First-principles data

Compound & Case & Method & Remark & Result \\
\hline
bare TiN(100) & surface Ti atom (bonded to 5 N, and to O of the adsorbate; 0.1 Å below the adsorbate-free surface's top heavy atom) beside intact adsorbed AlMe2(OiPr), coverage 0.86 per nm² & RPBE ΔSCF on r2SCAN+rVV10 geometries & its lab check passed, but had no case like this & Ti 2p3/2 relative binding energy (substrate line set to zero) 0.16 eV \\
hydroxylated anatase TiO2(001) surface (4.7 terminal OH/nm²) & surface Ti atom (bonded to 6 O; 1.5 Å below the adsorbate-free surface's top heavy atom) beside reacted MoF6 (split into F5MoO (with O from the slab, on Ti) and F (on Ti)), surface coverage 0.78 nm⁻² & r2SCAN ΔSCF on r2SCAN+rVV10 geometries & its lab check passed, but had no case like this; the real surface's full reconstruction is left out; other products may be lower; less sure for a transition metal in a compound & Ti 2p3/2 relative binding energy (substrate line set to zero) 0.07 eV; Ti 2p3/2 XPS shift due to initial-state effects, measured from the substrate's own peak -0.17 eV; final-state component of the Ti 2p3/2 CLS (referenced to the substrate line) 0.24 eV \\
clean C54-TiSi2(001) & surface Ti atom (bonded to 8 Si, and to Cl and Al of the adsorbate; 0.1 Å above the adsorbate-free surface's top heavy atom) beside reacted AlCl3 (inserted into a surface bond), surface coverage 0.64 nm⁻² & PBEsol ΔSCF on r2SCAN+rVV10 geometries & its lab check passed, but had no case like this; the thin slab distorts; the surface is metastable, as it has a lower form; other products may be lower & Ti 2p3/2 relative binding energy (substrate line set to zero) 0.73 eV \\